crystal & space group & system & method & remark & result \\
\hline
SnZrTe₄ & Imma, No. 74 & neutral antisite Sn on the Te sublattice (next to 1 Sn and 2 Zr), pure-element reservoirs, 24-atom supercell & r2SCAN-L & doubtful: it includes the strain energy of another functional's geometry & formation energy E_f 0.79 eV \\
Fr3Bi & - & (110) film, about 10 Å thick, with Na for the outermost Fr & DFT-PBEsol & - & average nearest-neighbor distance 3.712 Å; z_max − z_min of the atomic positions 6.889 Å; distance from a substituted site to the nearest host atom in the film 3.690 Å \\
In₃PdCa₃Ge₂ (10-10) & P-62m, No. 189 & 6.3 Å slab & r2SCAN+SOC & - & vacuum work function 3.52 eV \\
glaserite-type K₁.₅Na₀.₅MoO₄ & P-3m1, No. 164 & N incorporated on the O sublattice (3-fold site), 1/24 substitution & DFT (LDA) & doubtful: it includes the strain energy of another functional's geometry & ΔE_sub 5.18 eV \\
PdLaSi & I4₁md, No. 109 & Gd incorporated on the La sublattice, doped with 10% gadolinium & DFT-PBEsol & - & unit-cell parameter a 4.212 Å; lattice parameter c 14.54 Å; mean distance between the dopant and its 12 nearest neighbours 3.172 Å; per-atom volume change ΔV/V0 -0.843 % \\
CaZnAs & C2/m & (100) surface, 9.8 Å film & DFT (r2SCAN) & - & vacuum work function 3.28 eV \\
fluorite-type PtAl2 & Fm-3m & - & optB86b-vdW & - & density of electronic states g(E) within roughly 0.4 eV on either side of the Fermi level 0.388 states/eV per atom \\
InNbTi₂ & Cmcm, No. 63 & - & mBEEF & - & density of electronic states g(E) within roughly 0.2 eV on either side of the Fermi level 0.987 states/eV per atom \\
ordered ZrNBr₀.₂₅Cl₀.₂₅I₀.₅ & Fmm2, No. 42 & - & BEEF-vdW & doubtful: it includes the strain energy of another functional's geometry & enthalpy of formation -1.63 eV/atom \\
Pb₃SSeTe & C2/m, No. 12 & - & hybrid DFT (HSE06) & - & unit-cell parameter a 14.57 Å; cell parameter along the b axis 4.408 Å; lattice parameter c 12.42 Å; mass per unit volume 7.915 g/cm³; average nearest-neighbor distance 3.024 Å; conventional unit cell angle β 115.2 degrees \\
MoCS & Cmc21 & (010) surface, 5.0 Å film & DFT (LDA) & - & density of electronic states g(E) within roughly 0.2 eV on either side of the Fermi level 0.307 states/eV per atom \\
HfTiMoCu & P4mm & neutral Mo-on-Hf antisite, 32-atom cell, from the pure elements & optB88-vdW & doubtful: it includes the strain energy of another functional's geometry & formation energy E_f 0.78 eV \\
Ca3MgPd8 & Cm & neutral Pd vacancy (site 4 of 4), 36-atom cell, from the pure elements & PET-OMAD-S (machine-learned potential) & - & formation energy E_f 1.65 eV \\
Sn₆Mn₆Zr & P6/mmm, No. 191 & In incorporated on the Sn sublattice (site 2 of 3), 1/18 substitution & DFT-PBEsol & - & unit-cell parameter a 5.316 Å; lattice parameter c 8.841 Å; mean distance between the dopant and its 6 nearest neighbours 2.730 Å; per-atom volume change ΔV/V0 -0.015 % \\
Al₅In₂As₆Sb & Cm, No. 8 & neutral antisite Al on the As sublattice (site 1 of 6), supercell of 42 atoms & DFT (r2SCAN) & doubtful: the moment doesn't fit the electron count, so bands are partly filled on this k-mesh & net spin magnetization integrated over the cell 1.75 μB; highest spin magnetic moment among all atomic sites 0.290 μB \\
ordered Hf₀.₅Zr₀.₅V₂ & F-43m, No. 216 & neutral Hf vacancy, supercell of 24 atoms & MN15-L & - & density of electronic states g(E) within roughly 0.4 eV on either side of the Fermi level 1.344 states/eV per atom \\
Sr2PdGe2 & C2/m & (010) surface, 8.8 Å film & vdW-DF3-opt2 & - & vacuum work function 3.27 eV \\
Sn₃Zr₂Se₁₀ & C2/m, No. 12 & 2D form, 1-layer & HSE12s & - & electron affinity 5.19 eV \\
Ge5Si2C & Pm & - & r2SCAN+SOC & - & density of electronic states g(E) within roughly 0.4 eV on either side of the Fermi level 0.089 states/eV per atom \\
GaNiCr₄S₈ & I-4m2, No. 119 & Bi incorporated on the S sublattice (next to 3 Cr and 1 Ni), 1/16 substitution & optB88-vdW & - & density of electronic states g(E) within roughly 0.4 eV on either side of the Fermi level 0.438 states/eV per atom; spin polarisation near the Fermi level 27.52 %; net spin magnetization integrated over the cell 21.07 μB; highest spin magnetic moment among all atomic sites 2.855 μB \\
GaCuGe & F-43m, No. 216 & - & DFT-PBEsol & doubtful & density of electronic states g(E) within roughly 0.4 eV on either side of the Fermi level 0.337 states/eV per atom \\
Tl2InTiCl6 & R-3 & - & DFT (LDA) & doubtful: it includes the strain energy of another functional's geometry & enthalpy of formation -1.30 eV/atom \\
AmO₂ & Fm-3m, No. 225 & - & DFT (r2SCAN) & doubtful & density of electronic states g(E) within roughly 0.4 eV on either side of the Fermi level 0.689 states/eV per atom; spin polarisation near the Fermi level 100 % \\
AlNi₂Hf₂As & I-42d, No. 122 & - & DFT-PBEsol & - & bulk modulus B0 147 GPa \\
AuPd₃Cr (001) & C2/c, No. 15 & 9.0 Å slab & hybrid DFT (HSE06) & not the ground state & magnetization M 0.82 μB per atom \\
TaLa₂N₃O (100) & Immm, No. 71 & 5.9 Å slab & hybrid DFT (HSE06) & - & VBM depth below vacuum 3.16 eV \\
Pd₄Te (110) & P-42₁c, No. 114 & 7.6 Å slab & HISS & - & calculated Eg 0.00 eV \\
Al₈Rh₃Ni & Pm-3m, No. 221 & - & DFT (r2SCAN) & - & enthalpy of formation -0.66 eV/atom \\
Mn5Al8 & R3m & Ni substituting for Mn (next to 8 Al and 4 Mn), 1 in 10 & DFT-PBEsol & - & unit-cell parameter a 12.47 Å; lattice parameter c 7.601 Å; mean distance between the dopant and its 12 nearest neighbours 2.642 Å; per-atom volume change ΔV/V0 -0.112 % \\
TaHfS₃Se & - & 2D form & HISS & doubtful & vacuum work function 5.18 eV \\
Ti2Ru & I4/mmm & (100) surface, 4.6 Å film & DFT (r2SCAN) & - & vacuum work function 3.71 eV \\
CuPtCo (110) & P4mm, No. 99 & 7.6 Å slab & r2SCAN+rVV10 & doubtful: it includes the strain energy of another functional's geometry & surface energy per unit area 2.34 J/m^2 \\